Calculated properties

## Cu (copper) in Fm-3m, cubic, free-standing (111) slab, 1.86 nm thick,, slab of 9 atomic layers, ordered F adlayer (9 atoms/nm²) on the top surface
r2SCAN meta-GGA results
remark: not checked against measurements
energy of adsorption per fluorine atom from 1/2 F$_2$, negative when bound, neglecting zero-point vibrations: -2.95 eV

## breakdown of RuO(C$_2$H$_4$)F$_3$ already adsorbed on ruthenium (0001) into RuOF$_3$* and C$_2$H$_4$*
harmonic transition-state theory on optB88-vdW//rev-vdW-DF2 results
remark: the same calculation in rev-vdW-DF2 missed its lab check on barriers; only an estimate, as no saddle converged; further bonds break past the saddle
base-10 logarithm of the forward reaction rate constant in s⁻¹ at 200 °C: 8.8
base-10 logarithm of the forward reaction rate constant in s⁻¹ at 300 °C: 9.5
base-10 logarithm of the forward reaction rate constant in s⁻¹ at 400 °C: 10.1
log10 of the reverse rate constant in s⁻¹ at 300 °C, per site at unit coverages: 5.5

## CH$_2$C(O)CHCHCH* + O* → CH$_2$C(O)CHCCH* + OH* on Mo(110)
rev-vdW-DF2 results
remark: not checked against measurements
Δ$_r$E for separately adsorbed species: 0.67 eV

## F on O's site in amorphous In2O3, at an O site originally bonded to In at 2.17 Å, In at 2.18 Å, In at 2.29 Å, In at 2.37 Å, Fermi level at the conduction band minimum, against ½F2 and ½O2
HSE06 (relaxed in HSE06) results
remark: a learned potential made the glass; not checked against measurements; one site in one model
energy required to form the defect in charge state +1: -2.21 eV
energy required to form the defect in charge state -1: 0.74 eV